Computed values

the reactant complex (RC) of the protolysis Hf(CH3O)I3(g) + CH3OH(g) → Hf(CH3O)2I2(g) + HI(g) (singlet state) was studied in ωB97M-V//ωB97X-D3(BJ) (remark: not checked against measurements), where its enthalpy minus the summed enthalpies of the isolated reactants, all at 298 K equals -87.0 kJ mol⁻¹. the reactant complex (RC) for RhF6 + (CH3)2NNH2 → Rh(CH3N(CH3)NH)F5 + HF (protolysis, gas phase) (spin-3/2 state) was studied in PBE0-D3(BJ)//ωB97X-D3(BJ) (remark: not checked against measurements), where its enthalpy minus the summed enthalpies of the isolated reactants, all at 298 K equals -326.9 kJ mol⁻¹. Within r²SCAN-D4//ωB97X-D3(BJ), the reactant complex (RC) of the protolysis NbF4I(g) + HI(g) → NbF3I2(g) + HF(g) (singlet state) (remark: not checked against measurements) is found to have an enthalpy minus the summed enthalpies of the isolated reactants, all at 298 K of -17.5 kJ mol⁻¹. the product complex of the gas-phase ligand exchange Rh(acac)(cod) + SiCl4 → Rh(cod)Cl + SiCl3OC(CH3)(CHC(CH3)(O)) (singlet; acac: acetylacetonate, cod: 1,5-cyclooctadiene) was studied in r²SCAN-D4//ωB97X-D3(BJ) (remark: not checked against measurements), where its enthalpy minus the summed enthalpies of the isolated reactants, all at 298 K equals -31.5 kJ mol⁻¹. an intermediate local minimum on the potential energy surface of the gas-phase protolysis RhF6 + CH3SH → Rh(CH3S)F5 + HF (quartet state, no reacting bonds besides the old Rh-F and the new H-F) was studied in PBE0-D3(BJ)//ωB97X-D3(BJ) (remark: not checked against measurements), where its enthalpy minus the summed enthalpies of the isolated reactants, all at 298 K equals -223.1 kJ mol⁻¹. the reactant complex of the gas-phase ligand exchange Sn(N(CH3)2)4 + SiH2Cl2 → Sn(N(CH3)2)3Cl + SiH2ClN(CH3)2 (singlet state) was studied in ωB97M-V//ωB97X-D3(BJ) (remark: not checked against measurements), where its enthalpy minus the summed enthalpies of the isolated reactants, all at 298 K equals -36.5 kJ mol⁻¹. the post-reactive complex for Ta(CH3)2Cl3 + Al(CH3)3 → Ta(CH3)3Cl2 + Al(CH3)2Cl (ligand exchange, gas phase) (singlet state) was studied in PBE0-D3(BJ)//ωB97X-D3(BJ) (remark: not checked against measurements), where its enthalpy minus the summed enthalpies of the isolated reactants, all at 298 K equals -70.2 kJ mol⁻¹. Within r²SCAN-D4//ωB97X-D3(BJ), the reactant complex (RC) for Al(CH3)2Cl + CH3CH(CH3)OH → Al(CH3CH(CH3)O)(CH3)Cl + CH4 (protolysis, gas phase) (singlet state) (remark: not checked against measurements) is found to have an enthalpy minus the summed enthalpies of the isolated reactants, all at 298 K of -104.5 kJ mol⁻¹.